Computed values

Al2Ga2P3As (P3m1), neutral Al vacancy (next to 4 P), 32 atoms per supercell by RS-DDH (remark: doubtful: the moment doesn't fit the electron count, so bands are partly filled on this k-mesh) → calculated width of the largest electronic gap close to E_F 1.119 eV, calculated E_LUMO − E_HOMO 0.000 eV, total magnetization of the cell 1.5 μB, maximum local spin moment 0.299 μB
V3PO7 (R3m), (11-20) facet, 4.0 Å slab by PBEsol → electron affinity 3.60 eV